Computed values

AgCa$_{3}$Ga$_{3}$Sn$_{2}$ in P$\bar{6}$2m, (10$\bar{1}$0) slab, 6.3 Å film / PBEsol / E$_{surf}$: 0.90 J m-2
pyrite platinum pernitride, (001) slab, 4.8 Å film / PBEsol (remark: doubtful: the cell's symmetry or starting geometry may have kept it from a lower structure) / E$_{surf}$: -0.12 J m-2